We ran ωB97M-V//ωB97X-D3(BJ) on gaseous Zr(MeCp) (name: (methylcyclopentadienyl)zirconium) (remark: not checked against measurements; a ground state's spin is unsure; spin-contaminated) and found that its EA_v is 0.60 eV and its adiabatic electron affinity is 0.65 eV.
We ran optB88-vdW//rev-vdW-DF2 on the reaction Mo(CH2CHCH2)Cp(CO)2* → Mo(CH2CHCH2)(CO)2* + (Cp)* on Mo(321) (remark: this method puts whole depositions too far uphill) and found that its reaction energy at infinite separation of the adsorbed species is -1.57 eV.
We ran LDA on (Al, Ta) co-doped monoclinic Hf<sub>0.5</sub>Zr<sub>0.5</sub>O<sub>2</sub> (P21/c) with 3.12% Al and 3.12% Ta on the cation sites (zero stress, one Hf<sub>15</sub>Zr<sub>15</sub>AlTaO<sub>64</sub> special quasirandom structure (SQS)) (remark: not checked against measurements) and found that its total energy relative to the ferroelectric orthorhombic phase (Pca21) is -46.3 meV per formula unit.
We ran r²SCAN ΔSCF on r²SCAN+rVV10 geometries on a Cl atom (in Cl2In; bonded to In) of reacted InCl3 (split into Cl2In (on Ir) and Cl (on Ir)) on bare Ir(111) (coverage 0.98 per nm²) (remark: not checked against measurements; other products may be lower; a charge-transfer final state, so the main line may lie higher) and found that its ΔE<sub>B</sub>(Cl 2p3/2) relative to In-bonded Cl in InCl<sub>3</sub> gas with the surface's pre-adsorption work function added is -2.50 eV and its final-state term of ΔBE(Cl 2p3/2) vs. Cl bonded to In in gas-phase InCl<sub>3</sub>, after adding the work function Φ of the adsorbate-free surface is -2.01 eV.
When the reaction Si2H6(g) → Si2H5* + H* (dissociative adsorption; Si2H5 goes to the Ge atom and H to the Si atom) at the two atoms of one dimer (bare Si and bare Ge) on 2×1-reconstructed clean Si(001) (cell cross-section 2.36 nm² parallel to the surface) is calculated with RPBE//r²SCAN+rVV10 (remark: not checked against measurements), the adsorption energy before reaction (negative if bound) is 0.11 eV and the energy of the product relative to the separated reactants is -1.21 eV.
We ran rev-vdW-DF2//r²SCAN+rVV10 on phenol adsorbed on hydroxylated monoclinic ZrO2(-111), with 4.5 bridging OH per nm² (coverage 0.75 per nm², intact) (remark: not checked against measurements; at best metastable, as a reacted form is lower in r2SCAN+rVV10; a bond of the surface opens) and found that its adsorption energy (negative if bound) is -1.43 eV.
When the gas-phase reaction Al(CH3CH(CH3)O)(CH3)2 + Si(OH)(NH2)3 → Al(CH3CH(CH3)O)(OSi(NH2)3)(CH3) + CH4 (second reactant: a molecular model of a silanol on nitride; surface modeled: silicon nitride) is calculated with transition-state theory with Eckart tunneling on PBE0-D3(BJ)//ωB97X-D3(BJ) (remark: not checked against measurements; overstated, as the saddle lies below the reactants), the log10 of the high-pressure-limit rate constant (cm³ molecule⁻¹ s⁻¹) at 100 °C is -11.9, the log10 of the high-pressure-limit rate constant (cm³ molecule⁻¹ s⁻¹) at 200 °C is -13.1, the log10 of the high-pressure-limit rate constant (cm³ molecule⁻¹ s⁻¹) at 300 °C is -13.8 and the log10 of the high-pressure-limit rate constant (cm³ molecule⁻¹ s⁻¹) at 400 °C is -14.2.
When Nb on Ga's site in beta-Ga2O3 in C2/m (octahedral Ga site, charge +2, no free-carrier scattering, 1e20 defects/cm³) is calculated with HSE06 (partly with r²SCAN force constants) + T-matrix and Boltzmann transport (remark: the same calculation in r2SCAN missed its lab check on dopants that give free carriers), the mode-averaged phonon scattering rate at 1.5 THz due solely to defect-induced mass disorder is 0.052 ns⁻¹, the mode-averaged phonon scattering rate at 2 THz due solely to defect-induced mass disorder is 0.21 ns⁻¹, the mode-averaged phonon scattering rate at 3 THz due solely to defect-induced mass disorder is 1.6 ns⁻¹, the mode-averaged phonon scattering rate at 4 THz due solely to defect-induced mass disorder is 9.7 ns⁻¹ and the mode-averaged phonon scattering rate at 6 THz due solely to defect-induced mass disorder is 6.3 ns⁻¹.
We ran rev-vdW-DF2 on r²SCAN+rVV10 geometries on one CO molecule in amorphous SiO2 (at one cell's lowest site, centred 3.34 Å from the nearest atom of the undisturbed glass, closest contact C to O 3.23 Å) (remark: not checked against measurements; a learned potential made the glass) and found that its dissolution energy (referenced to the free gas, negative if favorable) is -0.33 eV.
When the sublimation 1/2 Zn2(C11H17)2(s) → ZnC11H17(g) (C11H17 has SMILES CCc1c(C)c(C)[c-](C)c1C) (P-1 phase, molecular solid, 2 formula units in each primitive cell) is calculated with PBE0-D4//rev-vdW-DF2 (remark: the same calculation in rev-vdW-DF2 missed its lab check on differences between like compounds), the magnitude of the static lattice energy (vibrations neglected) is 224.3 kJ/mol and the heat of sublimation at 298 K (approximated as static energy − 2RT) is 219.4 kJ/mol.
When gaseous Mg(iPr)Cl (name: chloro(isopropyl)magnesium) is calculated with ωB97M-V//ωB97X-D3(BJ), the C 2p component of the MO emptied upon vertical ionization is 64 %, the H 1s component of the MO emptied upon vertical ionization is 16 %, the Mg 3s component of the MO emptied upon vertical ionization is 10 %, the Cl 3p component of the MO emptied upon vertical ionization is 5 % and the RMS radius of the orbital vacated by vertical ionization is 1.8 Å.
When the short-circuited TiN(111)/Pca2_1-Hf<sub>0.5</sub>Zr<sub>0.5</sub>O<sub>2</sub>(001)/TiN(111) heterostructure with each electrode terminated by its Ti plane (8 cation planes thick, ordered alloy, rock-salt TiN strained to fit the film, abrupt single-domain model, polarization counted from cubic fluorite, with 1 O removed for each outermost cation at its top interface, polarized away from the top interface, at the interface that the polarization points toward) is calculated with r²SCAN+rVV10 (remark: not checked against measurements; the film became distorted at an interface; the film reconstructed here), the number of contacts per unit area between film O and electrode Ti atoms is 22.7 per nm², the shortest contact distance between film O and electrode Ti atoms is 2.08 Å, the average length of interfacial contacts between O atoms of the film and Ti atoms of the electrode is 2.18 Å, the number of contacts per unit area between film Hf and electrode Ti atoms is 12.6 per nm², the shortest contact distance between film Hf and electrode Ti atoms is 2.87 Å and the average length of interfacial contacts between Hf atoms of the film and Ti atoms of the electrode is 3.27 Å.
We ran HSE06 on r²SCAN geometries on an O atom (bonded to 1 In, 1 Ga and 1 Zn; 3.99 Å from the defect) at an O vacancy holding two H (charge 0; as two H on metals; the missing O was bonded to 1 In and 2 Zn; nearest metals Zn at 2.2 Å, In at 2.2 Å, Zn at 2.4 Å, In at 2.9 Å and Zn at 3.2 Å) in amorphous In-Ga-Zn oxide (In:Ga:Zn = 2:1:3) (remark: such values missed their lab check; a learned potential made the glass) and found that its ¹⁷O quadrupole coupling C_Q (eQV_zz/h) is -2.61 MHz.
When BaPd<sub>2</sub>P<sub>2</sub> in P4/mmm (geometry optimized at the r²SCAN level) is calculated with PBEsol + Boltzmann transport with a constant mean free path (remark: the same calculation in r2SCAN missed its lab check; so anisotropic that a polycrystal's value can lie far from the mean), the Hall carrier density at 295 K from the absolute value of the average Hall coefficient is 4.12 ×10²² cm⁻³ and the Hall mobility μ<sub>H</sub> at 295 K per nanometer of mean free path is 0.692 cm² V⁻¹ s⁻¹.
We ran B2GP-PLYP-D3(BJ)//ωB97X-D3(BJ) on the formation of the AsH<sub>3</sub>⁺/WCl<sub>5</sub>⁻ ion pair in electron collisions with free WCl<sub>5</sub>(AsH<sub>3</sub>) molecules (remark: not checked against measurements) and found that its minimum energy thermochemically required for the reaction at 0 K is 7.08 eV.
We ran ωB97M-V//ωB97X-D3(BJ) on the gas-phase DI process e⁻ + TeCl(NCO) → 2e⁻ + TeCl⁺ + NCO (remark: not checked against measurements) and found that its minimum energy thermochemically required for the reaction at 0 K is 11.32 eV.